Calculated properties

| Formula | Space group | System | Functional | Remark | Substitution energy E_sub [eV] |
|---|---|---|---|---|---|
| TaW3S7Se | Pm | P substituting for S (site 5 of 7), 1 in 28 | HSE06+D3(BJ) | doubtful: it includes the strain energy of another functional's geometry | 2.2 |
| CuPt₇ | Fm-3m | scandium at the platinum position (next to 12 Pt), 1/28 substitution | r²SCAN+rVV10 | - | -3.8 |
| laitakarite (Bi₄Se₃) | - | vanadium at the bismuth position (3-fold site), 1/16 substitution | mBEEF | doubtful: it includes the strain energy of another functional's geometry | 1.4 |
| AlPdZr₂ | P4/mmm | hafnium at the zirconium position, 1/16 substitution | r²SCAN | - | 0.1 |
| α-PbO2-type SnO2 | Pbcn | Lu substituting for Sn, 1 in 8 | PBEsol | - | -2.6 |
| Y6RhZn5 | C2/m | Au substituting for Zn (next to 8 Y and 6 Zn), 1 in 15 | r²SCAN | - | -1.0 |
| Y2IrPt3Al4 | P-4m2 | La substituting for Y, 1 in 8 | r²SCAN | - | 0.2 |
| V₂CaO₆ | C2/m | germanium at the oxygen position (site 3 of 3), 1/18 substitution | AM05 | doubtful: it includes the strain energy of another functional's geometry | 5.8 |
| PtNaRbAs₂ | Cmcm | selenium at the arsenic position, 1/16 substitution | r²SCAN | - | -0.2 |
| PdY₂As₂ | P6₃mc | platinum at the palladium position, 1/8 substitution | PBEsol | - | -0.1 |
| Ca5Ag2Al | Fmmm | Si substituting for Al, 1 in 4 | PET-OMat-S (machine-learned potential) | - | -0.4 |
| SnPb₃O₆ | R-3 | bismuth at the tin position, 1/4 substitution | r²SCAN+rVV10 | - | 2.7 |
| Cd2Zn5Te7 | P1 | Cu substituting for Zn (site 2 of 5), 1 in 10 | PET-OMat-S (machine-learned potential) | - | 0.9 |
| YAgZrS4 | Imma | Br substituting for S (next to 1 Ag, 2 Y and 1 Zr), 1 in 16 | HSE06 | doubtful: it includes the strain energy of another functional's geometry | 0.3 |
| Ti2VCN2 | I4/mmm | Mo substituting for V, 1 in 5 | PBEsol | - | 1.2 |
| ZrBaAs₂O₈ | P-3 | bismuth at the arsenic position, 1/6 substitution | r²SCAN | - | 3.8 |
| Zr3Ti5N8 | F222 | P substituting for N (site 2 of 5), 1 in 16 | PET-OMAD-S (machine-learned potential) | - | 3.5 |
| NiAs-type TiS | - | bismuth at the titanium position, 1/18 substitution | PBEsol | - | 5.9 |
| Bi₂SrO₄ | C2/m | calcium at the strontium position, 1/4 substitution | vdW-DF2 | doubtful: it includes the strain energy of another functional's geometry | 0.2 |
| W3VS7Se | P3m1 | Sb substituting for Se, 1 in 4 | r²SCAN+D3(BJ) | - | 2.4 |
| tau-AlMn | - | silver at the manganese position, 1/16 substitution | PET-OMat-S (machine-learned potential) | - | 1.0 |
| Al₄Pt₂Cr | C2/m | gallium at the aluminum position (11-fold site), 1/24 substitution | PBEsol | - | 0.5 |
| ZnFrAs | P-6m2 | indium at the zinc position, 1/12 substitution | r²SCAN+rVV10 | - | 0.8 |
| ZnPt₃Sr₂Ge₄ | C222 | tin at the germanium position (site 3 of 3), 1/12 substitution | PET-MAD-S 1.6 (machine-learned potential) | - | -0.2 |
| SnPdAu₂ | I-4m2 | silver at the palladium position, 1/8 substitution | PET-OMAD-S (machine-learned potential) | - | 0.6 |
| Sn4S4Se3Te | Cm | Bi substituting for Sn (site 3 of 3), 1 in 8 | r²SCAN | - | 1.0 |
| rock-salt TiN | Fm-3m | Y substituting for Ti, 1 in 16 | r²SCAN | doubtful | 1.3 |
| Hf2Pd9Sn | P4/mmm | Ta substituting for Hf, 1 in 4 | r²SCAN | - | 1.9 |
| In₅CoEr | P4/mmm | palladium at the cobalt position, 1/4 substitution | MACE-MPA-0 (machine-learned potential) | - | -1.2 |
| HgCd₅MgTe₇ | P1 | arsenic at the tellurium position (site 5 of 7), 1/14 substitution | MACE-MPA-0 (machine-learned potential) | - | 0.9 |
| BiLiF₄ | I4₁/a | sulfur at the fluorine position, 1/16 substitution | SevenNet-0 (machine-learned potential) | - | 4.9 |
| Pb₃InZr₅ | P6₃/mcm | mercury at the indium position, 1/4 substitution | LDA | doubtful: it includes the strain energy of another functional's geometry | -0.1 |